Calculations on the etch step (*C)3Si(OH) + HBr(g) → (*C)2SiBr(OH) + *CH (HBr breaking the Si-C back bond) on 4H-SiC(0001), with one OH on each top Si atom (0.98 nm² cell) with transition-state theory on rev-vdW-DF2//r²SCAN+rVV10 (remark: r2SCAN+rVV10 missed its lab check on barriers; on the hexagonally stacked one of this polytype's two terraces) yield a log₁₀[r(1 Torr, 25 °C)/s⁻¹] for reaction from the gas phase (r per free site) of -55.8, a log₁₀[r(1 Torr, 250 °C)/s⁻¹] for reaction from the gas phase (r per free site) of -31.0, a log₁₀[r(1 Torr, 600 °C)/s⁻¹] for reaction from the gas phase (r per free site) of -17.8, a common logarithm of the rate coefficient in s⁻¹ for crossing the barrier from the adsorbed state at 25 °C of -50.2, a common logarithm of the rate coefficient in s⁻¹ for crossing the barrier from the adsorbed state at 250 °C of -23.6 and a common logarithm of the rate coefficient in s⁻¹ for crossing the barrier from the adsorbed state at 600 °C of -9.5. Calculations on a loss peak (mostly the O-H stretch of OH bonded to Hf) in the infrared difference spectrum (after less before, reacting groups only, field normal to the surface, 20 cm-1 line width) of the step O-H* + SiMe2(NMe2)2 → O-SiMe2(NMe2)* + HNMe2 on hydroxylated (-111) surface of monoclinic HfO2 with 2.3 terminal OH/nm² and 2.3 bridging OH/nm² (A_cell = 1.3 nm²) with r²SCAN+rVV10 (remark: such values missed their lab check in r2SCAN+rVV10; the product may have lower forms) yield a harmonic vibrational wavenumber ν̃ of 3809 cm^-1. Calculations on the gas-phase DEA reaction BH2Br + e⁻ → BH2⁻ + Br with CCSD(T)//ωB97X-D3(BJ) (remark: not checked against measurements; a ground state's spin is unsure) yield a reaction threshold energy from thermochemistry at 0 K of 4.26 eV. Calculations on the reaction Ru(EtCp)(NC4H4) → Ru(EtCp)* + NC4H4* (Ru(EtCp)(NC4H4) = (ethylcyclopentadienyl)(pyrrolyl)ruthenium) at a full inhibitor layer of acetic acid (bound by AcOH → C2H3O2* + ½ H2; 7.6 per nm²) on bare Ru(0001) (1.57 nm² cell) with r²SCAN+rVV10 (remark: not checked against measurements; a structure isn't fully relaxed; a surface atom is drawn up, over an unknown barrier; from a constrained structure, not a true saddle; its electronic state is in doubt; the inhibitors move aside, over an unknown barrier) yield a transition-state energy referenced to the reactants at infinite separation of 7.53 eV, an energy barrier with respect to the adsorbed state of 8.07 eV and a shift of the transition-state energy by the inhibitor, inhibited less uninhibited surface, each at its best site of 11.12 eV. Calculations on the reaction TaO2Br(g) + e⁻ → TaO2⁺(g) + Br(g) + 2e⁻ with B2GP-PLYP-D3(BJ)//ωB97X-D3(BJ) (remark: not checked against measurements) yield a reaction threshold energy from thermochemistry at 0 K of 12.53 eV. Calculations on the reaction Me-amd* → CH3NC(CH3)NCH2* + H* on Ni/Si-terminated NiSi(111) (Me-amd: N,N'-dimethylacetamidinate) with optB88-vdW//rev-vdW-DF2 (remark: not checked against measurements) yield a ΔE_rxn (species adsorbed separately) of -0.12 eV. With ωB97M(2)//PBE0-D3(BJ), we obtain for the gas-phase reaction Cu(acac)(PF3) → Cu(acac) + PF3 (acac: acetylacetonato) (remark: this method missed its lab check) a bond dissociation enthalpy at 298 K of 155.0 kJ mol⁻¹. With a collision-limit estimate on CCSD(T)//PBE0-D3(BJ) with Lindemann falloff, we obtain for the gas-phase reaction CH3CH(CH3)CH2CH(CH3)CH3 → CH3CH(CH2)CH3 + CH3CHCH3 (remark: not checked against measurements) a log₁₀ k_ub (s⁻¹), upper bound at T = 300 °C and p(N2) = 100 Pa of -11.8. With optB88-vdW//r²SCAN+rVV10, we obtain for the reaction Ru(cymene)(chd·H)* + H2 → Ru(chd·H)(H2)* + cymene (with further changes of bonds) on methylated amorphous SiO2 (a model of SiOCH), with 2.8 Si-CH3 and 1.4 OH per nm², carrying the product of O-H* + Ru(cymene)(chd) → O-Ru(cymene)(chd·H)* (1.45 nm² cell) (remark: not checked against measurements; a lower path may exist; one patch of a glass that a learned potential made; the slab may have a lower form) an energy barrier with respect to the adsorbed state of 1.24 eV and a transition-state energy referenced to the reactants at infinite separation of 1.13 eV. Calculations on the reaction Sc(MeCp)3* + H* → Sc(MeCp)2* + MeCpH* on Al/Sc-terminated Al3Sc(111) (MeCpH: 1-methylcyclopentadiene) with harmonic transition-state theory on rev-vdW-DF2 (remark: this method missed its lab check on barriers; the saddle is only one stage's, and another may be higher; DFT didn't follow the whole path) yield a base-10 logarithm of the per-site forward rate constant in s⁻¹ at 200 °C and unit coverages of -0.8, a base-10 logarithm of the per-site forward rate constant in s⁻¹ at 300 °C and unit coverages of 1.6, a base-10 logarithm of the per-site forward rate constant in s⁻¹ at 400 °C and unit coverages of 3.3 and a log10 of the site-normalized backward rate constant in s⁻¹ at unit coverages, 300 °C of 3.1. With r²SCAN, we obtain for an In atom (bonded to 5 O; 3.93 Å from the defect) at an O vacancy holding two H (charge +2; as one H on metal and a hydroxyl; the missing O was bonded to 2 In, 1 Ga and 1 Zn; nearest metals In at 2.1 Å, Zn at 2.2 Å, In at 2.2 Å, Ga at 2.4 Å and Ga at 3.7 Å) in amorphous In-Ga-Zn oxide (In:Ga:Zn = 10:1:1) (remark: not checked against measurements; a learned potential made the glass; without the cell's charged background, about 0.2 eV higher per unit of positive charge; with the core hole its sign may differ) an initial-state In 1s binding energy relative to the average for indium in the defect-free film of 0.49 eV and an initial-state chemical shift of the In 1s XPS binding energy from the same atom's defect-free value of 0.24 eV. With PBE0-D3(BJ)//ωB97X-D3(BJ), we obtain for the gas-phase dissociation AlHPh → AlPh + H (remark: not checked against measurements) a bond dissociation energy at 0 K of 2.00 eV. Calculations on one H2 molecule in amorphous phase of InGaZnO4 (at one supercell's bottleneck, ringed by 3 Ga, 1 In and 4 O atoms and centred 1.88 Å from the nearest atom of the empty host, with a closest H–O contact of 1.95 Å) with r²SCAN+rVV10 (remark: a learned potential made the glass; for the intact gas, which may also react with the glass) yield a hop length of 4.4 Å, a largest net atomic displacement in the glass network on barrier crossing of 0.3 Å, a single-jump E_a from the less stable side (coarser settings) of 0.79 eV and an E_TS − E(deeper site) for that single hop at coarser settings of 1.75 eV. Calculations on diffusion of the interstitial C along the Σ5 (310)[001] symmetric tilt grain boundary in CsCl-type NiAl with GGA-PBEsol (remark: not checked against measurements) yield a migration energy along [001] of 0.55 eV, a migration energy along [1-30] of 1.84 eV, a minimum migration barrier over directions, relative to the bulk value of 0.13 eV and a migration barrier in the easiest direction minus the bulk's, plus the segregation energy of -1.82 eV. With r²SCAN, we obtain for an In atom (bonded to 6 O; 2.84 Å from the defect) at interstitial H (charge -1; as a hydroxyl; nearest metals In at 2.6 Å, In at 2.7 Å, In at 2.8 Å, In at 2.8 Å and In at 3.1 Å) in In2O3 (amorphous) (remark: such values missed their lab check, which had only other elements; a learned potential made the glass; it may ionize in a larger cell; metals trap two of the electrons, and in HSE06 such forms are almost never as stable as charge +1; includes a lasting rearrangement of the glass) a C_Q(¹¹⁵In) of -186 MHz and an asymmetry parameter η of the electric field gradient tensor of 0.40. Calculations on gaseous ZrCp⁺ (triplet, cation of: (cyclopentadienyl)zirconium) with ωB97X-D3(BJ) yield a minimum center–ligand bond length r(Zr–C) of 2.360 Å and a longest Zr–C distance from the central atom to a ligand of 2.438 Å. Calculations on Ti substituting for Hf at the 180° domain wall on (100) in ferroelectric orthorhombic (Pca2_1) Hf0.5Zr0.5O2 (with the tetragonal pattern reversed and the polar layers in register, cations ordered in planes that alternate along c, charge 0, defect at (0, 0, 0) of the non-polar parent's cell, one defect per 51 Å² of wall) with r²SCAN on r²SCAN+rVV10 geometries (remark: not checked against measurements; the wall slides freely from some places; the wall is held partway through a step, so it depends on the defects' spacing) yield a binding energy between defect and domain wall, E_b > 0 for attraction of 0.126 eV. With CCSD(T)//PBE0-D3(BJ), we obtain for the gas-phase reaction MoCl5(OiPr) → MoCl5 + OiPr (remark: not checked against measurements) a bond dissociation enthalpy at 298 K of 210.1 kJ mol⁻¹. Calculations on the reaction W(CO)6 → W(CO)5* + CO* on bare W(110) (1.13 nm² cell) with RPBE//r²SCAN+rVV10 (remark: r2SCAN+rVV10 missed its lab check on barriers; a lower path may exist; other bonds change too; the adsorbed molecule has a nearly broken bond) yield an energy barrier with respect to the adsorbed state of 0.19 eV. Calculations on a C atom (in C10H14IrO4; bonded to O and 2 C; C-O 1.25 Å, C-C 1.42 to 1.51 Å; one of 2 alike) of the adsorbed product of the step O-H* + Ir(acac)3 → O-Ir(acac)2* + Hacac on hydroxylated α-Al2O3 (0001) facet with bridge-bonded OH at a surface concentration of 15.3/nm² (adsorbate coverage of 0.73 per nm²) with PBEsol ΔSCF on r²SCAN+rVV10 geometries (remark: not checked against measurements; the product may have lower forms) yield a core-level C 1s binding-energy shift (relative to C bonded to O and 2 C in gaseous Ir(acac)3) of -1.11 eV. With rev-vdW-DF2, we obtain for Ta(NH3)Br* → Ta(NH2)Br* + H* on the N-terminated ε-TaN(10-11) surface (remark: this method puts whole depositions too far uphill) a ΔE_rxn (species adsorbed separately) of -1.55 eV. With RPBE, we obtain for C-doped Σ11 (332)[1-10] symmetric tilt grain boundary in bcc Mo (Γ = 1/0.93 atoms/nm²) (remark: only its sign in r2SCAN was checked against measurements) a Rice-Wang embrittlement energy per solute atom, signed negative for embrittlers and positive for cohesion enhancers, solute at its lowest-energy site on either fracture surface of 0.59 eV. Calculations on a free-standing (101) film of 8 cation layers cut from non-polar orthorhombic (Pbcn) ZrO2 (indexed on a 5.0 × 5.6 × 5.2 Å cell, with 2 H2O taken up on each face per 41 Å² cell) with one-shot HSE06 on r²SCAN+rVV10 orbitals and geometries (remark: not checked against measurements) yield an energy of the uncleaved crystal above the bulk monoclinic phase (space group P21/c) of 108.6 meV per cation. With CCSD(T) with measured sublimation enthalpies, we obtain for the reaction Rh(hfac)(CO)2(g) + 3 HCOOH(g) → Rh(s) + 10 CO(g) + 1/2 H2(g) + 6 HF(g) (hfac: hexafluoroacetylacetonate) an enthalpy change of the reaction at 298 K of 2.40 eV. With r²SCAN, we obtain for Te substituting for Cu at the (111) coherent twin boundary in copper (Fm-3m) (remark: not checked against measurements) a ΔE_seg (site adjacent to the fault plane, nearest position, negative = segregation favored) of -0.081 eV. With PBE0-D3(BJ), we obtain for gaseous InCl(OiPr)2 a dipole moment of 2.37 D, a HOMO eigenvalue of -7.77 eV, a calculated E_LUMO − E_HOMO of 5.88 eV, a zero point energy of 516.0 kJ mol⁻¹, a standard molar entropy S°_m(298 K) of 503 J/(mol K) and a harmonic frequency of the strongest IR band of 999 cm^-1. Calculations on a free-standing 1T-PtSe2 monolayer with one Pt atom replaced by vanadium with r²SCAN+rVV10 + SOC (remark: such values missed their lab check) yield a (0/1+) level relative to the valence band maximum of -0.26 eV, a (0/1+) level's depth below the conduction band minimum of 1.65 eV, a Fermi-level position of the +1/0 charge-state transition, with the vacuum level as zero of -6.01 eV, a (1-/0) level relative to the valence band maximum of 0.94 eV, a (1-/0) level's depth below the conduction band minimum of 0.45 eV and a Fermi-level position of the 0/-1 charge-state transition, with the vacuum level as zero of -4.81 eV. With CCSD(T)//PBE0-D3(BJ), we obtain for the gas-phase reaction Zn(allyl)Cl → ZnCl + allyl (remark: not checked against measurements; the program warned about an electronic state) a bond dissociation enthalpy at 298 K of 261.4 kJ mol⁻¹. Calculations on a copper atom occupying a magnesium lattice site (CuMg) in magnesium oxide (ground-state structure at each charge state q) with HSE (remark: the supercell may bias an open shell's anisotropy; not checked against measurements) yield a dΔE_f/dε for (001) in-plane biaxial strain (positive in tension), q = +1, ε_F = 0 at the VBM of 19 meV/% and a strain coefficient of the formation energy for uniaxial stress along [110], tension positive, charge state q = +1, E_F = VBM of 9 meV/%. Calculations on gallium-doped Hf0.5Zr0.5O2 in the polar Pca2_1 phase, Ga on 6.25% of cation sites with compensating V_O on 1.56% of O sites (biaxially strained (+1%) (001) film, single Hf15Zr15Ga2O63 SQS, coherent polarization reversal, O-crossing path through Pbcm (cation planes traversed)) with r²SCAN+rVV10 (remark: not checked against measurements) yield an activation barrier for ferroelectric switching of 152.0 meV per formula unit, a ΔE(reversed − initial), same dopant site occupancy of 6.8 meV per formula unit and a half the switched polarization along c of 72.4 μC/cm². With RPBE//r²SCAN+rVV10, we obtain for the reaction GeH4(g) → GeH3* + H* (dissociative adsorption) at two neighbouring rebonded atoms at a step's foot (bare Si and bare Si) on rebonded SB steps on clean Si(001)-(2×1) (lateral cell area of 4.73 nm²) (remark: r2SCAN+rVV10 missed its lab check on barriers; the steps were kept buckled, though a level form with spins is lower in some methods) an apparent barrier referenced to separated reactants of 0.07 eV. Calculations on the aqueous cleavage of the Ga-O bond of Ga(OH)2(H2O)-OGa(OH)2(H2O) (a cluster model of Ga2O3) by HF2⁻ (3 further explicit waters, etchant at 1 mol/L, a path on which the metal first binds the new group) with ωB97M-V/SMD//B3LYP-D4 (remark: this method missed its lab check; in ωB97M-V/SMD it lies below a neighboring minimum, so is no barrier from that side; includes the metal's uptake of water; the metal may hold too few waters; forms with a further bridge, which can be much lower, were left out) yield a first transition-state free energy with respect to infinitely separated reactants (gallium–fluorine bond formation and hydrogen transfer, 25 °C) of 7.7 kJ mol⁻¹, a free energy of the second transition state (Ga–F bond formation and hydrogen transfer) with respect to the isolated reactants at 25 °C of -12.7 kJ mol⁻¹ and a free energy at 25 °C of the third activated complex (cleavage of the Ga-O bond) with the separated reactants taken as zero of -17.2 kJ mol⁻¹.